Calculated properties

Task: estimate the binary-encounter-Bethe (BEB) theory on G0W0 levels//ωB97X-D3(BJ) result for gaseous SeCl (name: selenium monochloride) (remark: not checked against measurements).
Answer: electron-impact total ionization cross section (TICS) at 70 eV 7.79 Å², electron-impact total ionization cross section (TICS) at 100 eV 7.27 Å², electron-impact total ionization cross section (TICS) at 200 eV 5.42 Å², electron-impact total ionization cross section (TICS) at 500 eV 3.02 Å² and electron-impact total ionization cross section (TICS) at 1000 eV 1.79 Å²

Q: What does ωB97X-D3(BJ) give for an intermediate in the gas-phase ligand-exchange reaction Hf(CH3O)2(CH3)2 + Al(CH3)3 → Hf(CH3O)(CH3)3 + Al(CH3O)(CH3)2 (singlet, with both the old and the new bonds)?
A: The distance between the Hf and O atoms whose bond is broken in the reaction is 2.10 Å, the Mayer bond order for the hafnium–oxygen bond that undergoes cleavage in the reaction is 0.58, the distance between the Al and C atoms whose bond is broken in the reaction is 2.05 Å, the Mayer bond order for the aluminum–carbon bond that undergoes cleavage in the reaction is 0.77, the Hf-C internuclear distance for the bond formed in going from reactants to products is 2.55 Å and the MBO of the Hf–C bond that forms in the reaction is 0.36.

Task: estimate the r2SCAN with HSE06 band edges result for Y on Al's site in Ga7AlAs8 (F-43m) (an ordered alloy, in the growth that favours it most, with chemical potentials relative to the elements of -2.73 eV for Y and -0.34 eV for Al) (remark: not checked against measurements).
Answer: formation energy at the VBM for charge state 0 2.38 eV and defect formation energy with E_F halfway between the VBM and CBM 2.38 eV

Task: estimate the ωB97M-V/SMD//B3LYP-D4 result for the reaction intermediate for aqueous-phase cleavage of Ge-Si in GeH(OH)2-SiH3 by HF together with H3O⁺, as a cluster model of SiGe (3 further explicit waters, etchant at 1 mol/L, its parts already together, associative path; at this point: adduct).
Answer: Wiberg bond index of the Ge–Si bond to the leaving group 0.94, IAO net charge q(Ge) of the central atom 1.05 e, IAO charge q(Si) of the leaving atom 0.46 e and Wiberg bond index of the newly formed Ge–F bond 0.54

Q: What does RPBE//rev-vdW-DF2 give for the reaction WCl5(g) + 5/2 SiH4(g) → W(s) + 5/2 SiCl2(g) + 5 H2(g) (remark: this method missed its lab check, putting depositions too far uphill)?
A: The ΔE_rxn (electronic) is 0.33 eV, the reaction free energy at 200 °C with each gas at 1 bar is -2.37 eV, the reaction free energy at 300 °C with each gas at 1 bar is -2.88 eV and the reaction free energy at 400 °C with each gas at 1 bar is -3.39 eV.

Task: estimate the DD-PBE0 on HSE06 geometries result for the Be_C-Sn_C associate in cubic diamond (C) (charge -1, spin 1/2, about C3v symmetry, nucleus: C with 4 C at 1.54 to 1.57 Å, 2.4 Å from the atom with the most spin, mean of 3 alike).
Answer: ¹³C Fermi contact term a 20.4 MHz, dipolar ¹³C hyperfine coupling constant T (A∥ = a_iso + 2T) 0.81 MHz and atomic spin population (Voronoi partitioning) 0.010 electrons

Task: estimate the r²SCAN result for the recoil ejection of F from the surface of (0001) surface of ruthenium, initially bare, with 4.0 fluorine atoms added per square nanometer (kick along the outward normal to the F atom, which has 3 F-Ru bonds to the surface and lies 0.01 Å below the highest atom, 0.76 nm² cell at 0 K) (remark: this method missed its lab check on differences between elements' cohesive energies).
Answer: frozen-geometry removal energy E_rem of neutral F 4.14 eV

Q: What does r²SCAN give for C on As's site next to Sn on Ga's site in zinc-blende GaAs (F-43m) (charge 0, C3v symmetry)?
A: The C–Ga separation averaged over 3 neighbours of the defect's carbon atom (64-site supercell, single-k-point sampling) is 2.065 Å and the net spin magnetic moment is 0 Bohr magnetons.

Task: estimate the LDA result for wurtzite AlN with Mg and Hf substituting for 25% and 25% of all cations, respectively, and occupying entire [0001] cation columns (stress-free, Al24Mg12Hf12N48 cell, single domain) (remark: the same calculation in r2SCAN+rVV10 missed its lab check).
Answer: piezoelectric strain coefficient d33 34.8 pm/V, piezoelectric strain coefficient d31 -12.2 pm/V, piezoelectric strain coefficient d15 -2.0 pm/V and substrate-clamped piezoelectric response d33,f along c 17.75 pm/V

Q: What does HSE06+D3(BJ) give for an interfacial O-vacancy–NH complex at the a-HfO2/1L-WSe2 interface (2.0 Å into the amorphous HfO2 from interface 1) (remark: one site in one model; one charge is only metastable; the glass itself may hold the carrier; the passivant doesn't stay bonded at the defect; this method missed its lab check)?
A: The E(0/-2) − E_v, 1L-WSe2 is 2.16 eV.

Q: What does r²SCAN give for an O atom (bonded to 3 In; to 4 In without the defect; 3.63 Å from the defect) at interstitial H (charge +1; as a hydroxyl; nearest metals In at 2.4 Å, In at 2.7 Å, In at 2.7 Å, In at 2.8 Å and In at 2.8 Å) in In2O3 in the amorphous phase (remark: such values missed their lab check; a learned potential made the glass)?
A: The nuclear quadrupole coupling constant C_Q of ¹⁷O is 3.46 MHz and the EFG asymmetry parameter η is 0.60.

Q: What does r²SCAN give for InN (P63mc) with Ge on 2.78% of the In sites (8.9×10²⁰ cm⁻³) (periodic array of neutral dopants, at the undoped r2SCAN lattice, no spin-orbit coupling) (remark: not checked against measurements)?
A: The Fermi level position above the CBM (pristine host, same electron density, compensating jellium) is 1.585 eV.

Q: What does harmonic transition-state theory on r2SCAN+rVV10//rev-vdW-DF2 give for the reaction TiCpCl3* → TiCl3* + (Cp)* on Al-terminated γ-TiAl(110) precovered with 7.3 Cl per nm² (1.37 nm² cell) (remark: the same calculation in rev-vdW-DF2 missed its lab check on clean surfaces' barriers; the surface itself rearranges; the energy of spin polarization is rev-vdW-DF2's; the layer rearranges into a lower form than its reference; the program warned about an electronic state; counts from the reactant's rearranged layer; the search may have missed a lower arrangement of the layer; may include a further rebuilding of the surface; the layer is metastable; a lower path may have been missed; only an estimate, as no saddle converged; the slab's lower magnetic state isn't used; may be too fast, as any rise to the separated fragments isn't counted)?
A: The lg(k_fwd/s⁻¹) at 200 °C is -13.7, the lg(k_fwd/s⁻¹) at 300 °C is -9.1 and the lg(k_fwd/s⁻¹) at 400 °C is -5.8.

Task: estimate the TASK result for O interstitial (O_i) near the interface, o-Hf0.5Zr0.5O2(100) on a-SiO2 (5.6 Å into the orthorhombic Hf0.5Zr0.5O2 from interface 2, bonded to 2 Hf + 1 O at charge 0, bonded to 2 Hf + 1 Zr at charge -2) (remark: one site in one model; a metastable level in HSE06; the same calculation in HSE06 missed its lab check).
Answer: CTL (0/-1) relative to the o-Hf0.5Zr0.5O2 VBM 2.01 eV and CTL (-1/-2) relative to the o-Hf0.5Zr0.5O2 VBM 1.12 eV

Q: What does LDA give for antipolar orthorhombic (Pbca) Hf0.5Zr0.5O2 with La on 6.25% of the cation sites, Ce on 3.12% of the cation sites and compensating vacancies on 1.56% of the O sites (stress-free, one quasi-random Zr15Hf14La2CeO63 cell) (remark: not checked against measurements)?
A: The energy relative to the polar orthorhombic Pca2_1 phase is -6.0 meV per formula unit.

Task: estimate the HSE06 on r2SCAN geometries result for a Ga atom (bonded to 5 O; 2.83 Å from the defect) at interstitial H (charge +1; as a hydroxyl; nearest metals Zn at 2.4 Å, Ga at 2.5 Å, Ga at 2.8 Å, Ga at 2.8 Å and Ga at 2.9 Å) in amorphous Ga-Zn oxide (Ga:Zn = 2:1) (remark: such values missed their lab check; a learned potential made the glass; includes a lasting rearrangement of the glass; the sign means little, as η is near 1).
Answer: ⁷¹Ga NMR quadrupolar coupling parameter C_Q 16.9 MHz

Task: estimate the r2SCAN+rVV10 result for the ligand transfer O* + MoF6 → O-MoF5* + F*, which hands F to a top Y atom (originally bonded to 5 O) on clean (111) surface of bixbyite Y2O3 (1.94 nm² cell) (remark: not checked against measurements; a higher saddle may lie on the way; its electronic state is in doubt; the barrier may be largely the molecule's release from another site).
Answer: activation barrier in the reverse direction 0.54 eV

Q: What does rev-vdW-DF2 give for the band of the Si-O stretch of OH bonded to Si (mixed with the motion of the slab's own bonds; bend of OH bonded to Si; the higher in wavenumber of 2 such; one mode per cell) at the reacting site after the step O-HfI3* + H → O-HfI2* + HI (earlier: HfI4 binds at O-H and loses I as HI) on α-cristobalite SiO2(101) with 4.9 single silanols per nm² (1.6 nm² cell) (remark: not checked against measurements; the product may have lower forms)?
A: The IR intensity per cell with the field normal to the surface is 5.8 km/mol.

Task: estimate the B3LYP-D4/C-PCM with no outer waters result for aqueous [WOF2(OH)3]²⁻ (octahedral, doublet).
Answer: O–H distance for the bond involving the most positive hydrogen atom 0.970 Å, zero point energy E_ZP 117.2 kJ/mol and coordination number of tungsten 6

Q: What does r²SCAN give for an O atom (bonded to 4 In at 2.14 to 2.38 Å) in In-Ga-Zn oxide (amorphous, 5:1:3 metal atomic ratio) (defect-free, quenched sample 5) (remark: such values missed their lab check; a learned potential made the glass)?
A: The nuclear quadrupole coupling constant C_Q of ¹⁷O is 1.38 MHz and the EFG asymmetry parameter η is 0.88.

Task: estimate the ωB97M-V//ωB97X-D3(BJ) result for the gas-phase dissociation AsH(NEtMe)2 → AsH(NEtMe) + NEtMe (remark: not checked against measurements).
Answer: energy required to break the bond at T = 0 K 2.26 eV

Q: What does r2SCAN on r2SCAN+rVV10 geometries give for a C atom (in C5MoO5; bonded to O and Mo; one of 2 alike) of the adsorbed product of the step Mo(CO)6 → Mo(CO)5* + CO* on clean (110) surface of tantalum (coverage 0.81 per nm²) (remark: the product may have lower forms)?
A: The Bader atomic charge q(C) in the electronic ground state is 0.89 e, the q_Bader(C) with the core hole (hole charge included) is 0.26 e, the adsorbate Bader electron gain in the core-hole state (overstates charge transfer) is 0.93 and the spread of the C 1s initial-state shifts across like atoms (highest minus lowest) is 0.14 eV.

Task: estimate the r²SCAN result for a Ga atom (bonded to 4 O at 1.83 to 1.88 Å) (the lower in coupling of 2 such) in In-Ga-Zn oxide (amorphous, 3:2:1 metal atomic ratio) (defect-free, quenched sample 3) (remark: such values missed their lab check; a learned potential made the glass).
Answer: ⁷¹Ga NMR quadrupolar coupling parameter C_Q 15.6 MHz and EFG asymmetry parameter η 0.41

Q: What does harmonic transition-state theory on RPBE//rev-vdW-DF2 give for the reaction Rh(EtCp)(cod)* → Rh(cyclo[CH2CH2CHCHCH2CHCHCH])(EtCp)* + H* on Rh(211) precovered with 7.3 CO per nm² (1.78 nm² cell, cod: 1,5-cyclooctadiene) (remark: the saddle has no imaginary mode on a rigid slab; may be too fast, as any rise to the separated fragments isn't counted)?
A: The common logarithm of the reaction probability per surface collision from the gas phase at 300 °C, layer blocking not included is -39.5.